First-principles data

amorphous InGaZnO4 of low density (4.75 g/cm³), Ga atom (neighbours O at 1.81, 1.83, 1.86 and 1.94 Å; nearest metal Zn at 2.90 Å; 2.38 Å from the defect) at interstitial H (charge +1; as a hydroxyl; nearest metals Ga at 2.4 Å, Ga at 2.6 Å, Zn at 2.7 Å, Zn at 2.9 Å and In at 3.2 Å) by LAK ΔSCF on r2SCAN geometries (remark: not checked against measurements; a learned potential made the glass; without the cell's charged background, about 0.2 eV higher per unit of positive charge) => Ga 2p chemical shift in binding energy, referenced to the average of all Ga sites in the defect-free film 0.38 eV